Calculated properties

Within HSE06, the point defect As_P in a sheet of RhPCl2 (1-in-9 replacement) is found to have a theoretical widest DOS gap near the Fermi level E_F of 3.058 eV and a theoretical ε(lowest unoccupied) − ε(highest occupied) of 3.058 eV.

HfSc17Ge6N6 [Amm2] was studied in r2SCAN, where its density of states within about 0.4 eV of the Fermi energy equals 0.590 states/eV per atom.

Within PBEsol, MgPt2Si2 [C2/m, no. 12] is found to have a density of states within about 0.4 eV of the Fermi energy of 0.280 states/eV per atom.

a (100)-oriented Co2Pd6Ni surface [Fmmm, no. 69] (7.6-Å-thick slab) was studied in LDA, where its net magnetic moment μ equals 0.75 μB/atom.

Within PBEsol, cubic MoC is found to have a volume per atom of 10.1 Å³/atom.

Within HSE06, In2GaN3 [P31m, no. 157] is found to have a theoretical widest DOS gap near the Fermi level E_F of 1.258 eV and a theoretical ε(lowest unoccupied) − ε(highest occupied) of 1.258 eV.

BaSiTe3 [P-1, no. 2] was studied in HSE06, where its theoretical smallest direct gap equals 1.988 eV.

Within vdW-DF-cx, a sheet of Hf2Ti2Se5Te3 [Pm] (3 layers) is found to have a density of states within about 0.2 eV of the Fermi energy of 0.318 states/eV per atom.

Within HSE06, N substituting for O (next to 1 Ru) in Ba3Ru2BiO9 [P-3m1] (1 in 18) (remark: doubtful: the cells may differ in a second way, such as a distortion that only some of them made, so their differences needn't come from the stated change) is found to have a density of states within about 0.4 eV of the Fermi energy of 0.140 states/eV per atom.

Within LDA, the (110) surface of ScPt2In [P4/mmm] (7.3 Å film) is found to have an E_vac − E_F of 4.35 eV.

CaMn2Bi2 [P21/m, no. 11] was studied in optB88-vdW (remark: not the ground state; doubtful: it includes the strain energy of another functional's geometry), where its enthalpy of formation equals -0.04 eV per atom.

Ag4Cu2Ni3 [Cm, no. 8] was studied in r2SCAN, where its average distance between Cu and its 8 nearest neighbours equals 2.472 Å and its average distance between Ni and its 8 nearest neighbours equals 2.517 Å.

Within HSE06, the point defect Co_Pd (next to 4 Pd and 8 V) in V2Pd3 [I4/mmm, no. 139] (1-in-15 replacement) (remark: doubtful: it includes the strain energy of another functional's geometry) is found to have a substitutional energy of 0.82 eV.

Within MACE-MPA-0 (machine-learned potential), a (001)-oriented Tl2HgSiSe4 surface [I-42m, no. 121] (13.4-Å-thick slab) is found to have a surface energy of 0.36 J m-2.

Within DD-PBE0, the point defect Zr_Y in YCu2BiO2Se2 [P4mm, no. 99] (1-in-4 replacement) is found to have a theoretical ε(lowest unoccupied) − ε(highest occupied) of 0.000 eV.

The neutral point defect Br_Bi in BaCaBiBr [R-3m, no. 166] (relative to the pure elements, supercell of 32 atoms) was studied in PBEsol, where its ΔE_f equals 0.40 eV.

The (11-20) surface of Ru2CoCu [P-6m2] (5.2 Å film) was studied in r2SCAN, where its density of states within about 0.2 eV of the Fermi energy equals 1.074 states/eV per atom, its near-E_F spin polarization equals 10.77 % and its maximum local spin moment equals 2.165 μB.

The point defect Hg_In in LiInPb2O6 [R3, no. 146] (1-in-4 replacement) was studied in PBEsol, where its net spin magnetisation per cell equals 1.074 μB and its maximum local spin moment equals 0.192 μB.

Within PBEsol, La3Zn2 [I4/mmm] is found to have an elastic stiffness constant C33 of 47.13 GPa, an elastic stiffness constant C44 of 27.47 GPa, a Hill-averaged Poisson ratio of 0.244, a polycrystalline longitudinal sound velocity of 3.135 km s⁻¹, a S-wave velocity of the polycrystalline material of 1.824 km s⁻¹ and an elastic Debye temperature θ_D of 201.4 K.

A neutral K-on-Rb antisite in RbKLi2Se2 [P4mm] (48-atom cell) was studied in HSE12, where its theoretical widest DOS gap near the Fermi level E_F equals 3.703 eV and its theoretical ε(lowest unoccupied) − ε(highest occupied) equals 3.703 eV.

The neutral point defect O_i in SrMnP [P4/nmm, no. 129] (relative to the pure elements, supercell of 24 atoms) was studied in HSE06 (remark: doubtful: it includes the strain energy of another functional's geometry), where its ΔE_f equals -4.72 eV.

Within HSE06, a (11-20)-oriented RbLi2YCl6 surface [R-3, no. 148] (6.5-Å-thick slab) is found to have a theoretical smallest direct gap of 6.103 eV.

A nanosheet of PtS2 [Pbca, no. 61] (2 layers thick) was studied in r2SCAN+rVV10, where its average nearest-neighbour interatomic distance equals 2.182 Å, its thickness excluding van der Waals radii equals 5.292 Å and its mean layer spacing equals 3.997 Å.

a (11-20)-oriented CaYPt4Sn2 surface [P-6m2, no. 187] (4.5-Å-thick slab) was studied in r2SCAN, where its surface energy equals 1.13 J m-2.

The neutral point defect V_Sr in Sr2MgS3 [P-3m1, no. 164] (24-atom supercell) was studied in r2SCAN+rVV10 (remark: doubtful: the moment doesn't fit the electron count, so bands are partly filled on this k-mesh), where its net spin magnetisation per cell equals 1.889 μB and its maximum local spin moment equals 0.235 μB.

Within r2SCAN+D3(BJ), the neutral point defect Vac_In in Sc2VInN [P4/mmm, no. 123] (30-atom supercell) is found to have a density of states within about 0.4 eV of the Fermi energy of 0.531 states/eV per atom, a near-E_F spin polarization of 4.80 %, a net spin magnetisation per cell of 13.74 μB and a maximum local spin moment of 1.880 μB.

Within r2SCAN, Y3AgIn5 [P31m] is found to have a density of states within about 0.4 eV of the Fermi energy of 0.422 states/eV per atom.

Within PET-OMat-S (machine-learned potential), Co6Ga4SnGe3 [C2, no. 5] is found to have a S-wave velocity of the polycrystalline material of 2.494 km s⁻¹ and an elastic Debye temperature θ_D of 345.7 K.

Within TM, Zr3Ta2C5 [C2/m] is found to have a density of states within about 0.2 eV of the Fermi energy of 0.244 states/eV per atom.

The (001) surface of Ca4IrPt [C2/c] (7.8 Å film) was studied in MS-PBEl, where its E_vac − E_F equals 2.86 eV.

Within HSE06, Ir3Co [R-3m] is found to have a net magnetic moment μ of 0.51 μB/atom.

Within HISS, a (11-20) film of In4NP3 (about 10 Å thick) is found to have an ionization potential of 5.83 eV.